Simulation summary

| formula | symmetry | case | method | remark | formation energy [eV/atom] |
|---|---|---|---|---|---|
| orthorhombic Hg1 Mg1 Te3 Zn1 | #44 | - | r2SCAN meta-GGA | - | -0.59 |
| InS | - | sheet | r2SCAN meta-GGA | doubtful: it includes the strain energy of another functional's geometry | -0.72 |
| Sc2InGaAl2N6 | P4mm | 2 + 2 superlattice | PET-OMat-S (machine-learned potential) | - | -0.91 |
| orthorhombic ordered AgIn0.5Ga0.5Se2 | #17 | (2,2) superlattice | DFT (PBE) | doubtful: it includes the strain energy of another functional's geometry | -0.44 |
| PbMgSe2 | P63mc | - | MS2 | - | -0.78 |
| Nb3Sb | Pm-3n | - | DFT (PBEsol) | doubtful: it includes the strain energy of another functional's geometry | -0.29 |
| monoclinic Hf1 K1 La1 O6 Ti1 | #6 | (1,1) superlattice | optB88-vdW | - | -3.64 |
| rhombohedral Cl6 K1 Te1 Tl1 | #166 | (2,2) superlattice | DFT (PBE) | doubtful: it includes the strain energy of another functional's geometry | -1.00 |
| NbNBr | - | sheet | PET-OMAD-S (machine-learned potential) | doubtful: it includes the strain energy of another functional's geometry | -0.78 |
| monoclinic Al1 Na6 Sn1 Zn1 | #8 | (1,1) superlattice | DFT (PBEsol) | doubtful: it includes the strain energy of another functional's geometry | -0.01 |
| trigonal ordered W0.5Mo0.5SeS | #156 | (2,2) superlattice | AM05 | doubtful: it includes the strain energy of another functional's geometry | -0.73 |
| trigonal ordered ZrS0.5Se1.5 | #164 | - | optB88-vdW | doubtful: it includes the strain energy of another functional's geometry | -1.39 |
| tetragonal ordered Al0.5In0.5BSb2 | #115 | (1,1) superlattice | DFT (PBE) | - | 0.34 |
| trigonal ordered Hf0.5Ti0.5NbCN | #156 | (1,1) superlattice | r2SCAN+rVV10 | - | -1.26 |
| orthorhombic Br1 Cs1 I2 Sn1 | #47 | - | PET-OMat-S (machine-learned potential) | - | -1.14 |
| trigonal C1 N1 Ta1 W1 | #156 | (2,2) superlattice | DFT-LDA | - | -0.21 |